Compound  Space group  System  Theory  Remark  Result
GaAl5P3Bi3  Pmm2  -  PET-OMAD-S (machine-learned potential)  -  shear modulus (VRH average) 24.02 GPa; E_Hill 63.17 GPa; ν (Hill average) 0.315; longitudinal sound speed in the polycrystalline material 4.191 km s⁻¹; transverse elastic wave velocity in the polycrystal 2.179 km s⁻¹; ΘD (elastic) 247.4 K
Ru2YGeSi  #107  +3% biaxial strain in the (001) plane  PBEsol  -  strain-induced change in total energy 25.04 meV/atom; average in-plane stress (tensile positive) 8.015 GPa
KRbO  #216  -  LAK  -  volume 24.0 Å³ per atom
ordered Mg0.5Zn0.5S  #160  -4.5% biaxial strain in the (0001) plane, other dimensions held  r2SCAN  -  average nearest-neighbor distance 2.298 Å; shortest Mg–X distance (X in the first shell) 2.342 Å; maximum distance from Mg to its first-shell neighbors 2.386 Å
AlNaSiSe4  #82  -  PET-OMat-S (machine-learned potential)  -  volume 27.4 Å³ per atom
CuCaSi3  #107  -  PBEsol  -  (ρλ)_c 49.09 10⁻¹⁶ Ω m²
TaVPd2Si4  P4/mmm  -  PBEsol  without LO-TO splitting  highest optical phonon frequency at Γ 351 cm-1
HfNbCu  P4/nmm  -  PBEsol  -  electron-phonon resistivity at 300 K 23.3 micro-ohm cm